Simulation summary

formula & system & theory & remark & energy relative to the separated atoms at R = 0.9 Å [eV] & energy relative to the separated atoms at R = 1 Å [eV] & energy relative to the separated atoms at R = 1.1 Å [eV] \\
\hline
Hf + Tl system (two neutral atoms in free space) & lowest potential curve found, separated-atom asymptote set to zero & scalar-relativistic CCSD(T) & not checked against measurements & 526.9 & 326.4 & 208.0 \\